First-principles data

ordered Ba0.75Sr0.25C2 in #5 was studied in GGA-PBEsol, where its mean atomic volume equals 21.6 Å³ per atom.